We ran r2SCAN+SOC on CsCuS (100) (Cmcm) (5.3 Å film) and found that its electron affinity χ is 0.4 eV.
When the (11-20) surface of Pb3CdTe4 (R-3m) (11.2 Å film) is calculated with SOGGA, the electron affinity χ is 4.0 eV.
When KTlCdSnTe4 (010) (I222) (4.2 Å film) is calculated with PBEsol, the electron affinity χ is 4.5 eV.
We ran AM05 on the (100) surface of Ba2NiB2O6 (C2/m) (12.3 Å film) and found that its electron affinity χ is 2.7 eV.
When a (10-11)-oriented surface of MgHfO3 (magnesium hafnate) (R-3) (17.5 Å film) is calculated with r2SCAN, the electron affinity χ is 2.2 eV.
We ran PBEsol on ordered Cd0.5Zn0.5Te (010) (Pmc21) (7.7 Å film) and found that its electron affinity χ is 3.6 eV.
When ordered YP0.8Sb0.2 (11-20) (R-3m) (4.0 Å film) is calculated with rev-vdW-DF2, the electron affinity χ is 3.6 eV.
When RbScTe2 (11-20) (P63/mmc) (4.3 Å film) is calculated with HSE06, the electron affinity χ is 2.6 eV.
When a (001)-oriented surface of LuVO4 (lutetium orthovanadate) (P2/c) (7.6 Å film) is calculated with HISS, the electron affinity χ is 4.5 eV.
When the (100) surface of Cs2HgSnTe4 (I-42m) (9.0 Å film) is calculated with r2SCAN, the electron affinity χ is 3.8 eV.
We ran PBEsol on a (001)-oriented surface of Cs2PuO2Cl4 (cesium plutonyl chloride) (C2/m) (5.9 Å film) (remark: doubtful: the run may have ended in a false, metastable or unconverged electronic or spin state) and found that its electron affinity χ is 5.4 eV.
We ran HSE06 on a (11-20) slab of AgInSe2 (silver indium diselenide) (about 9 Å thick (on the ordered crystal's own axes)) (remark: doubtful: this k-mesh is coarse for a metal) and found that its electron affinity χ is 4.5 eV.
When a 2D slab of ordered Hf0.5Ti0.5PtSe4 (C2) (1 layer) is calculated with TASK (remark: doubtful: the result may have an error that comes from the set-up or the analysis), the electron affinity χ is 4.5 eV.
When the (001) surface of IrPTe (Pbca) (12.2 Å film) is calculated with TASK, the electron affinity χ is 3.9 eV.
We ran r2SCAN on a (100) film of PtSiS (about 9 Å thick, with Te for the outermost S) and found that its electron affinity χ is 4.6 eV.
We ran PBEsol+D3 on the (11-20) surface of Mg2Cd3Te5 (R3m) (9.2 Å film) and found that its electron affinity χ is 3.6 eV.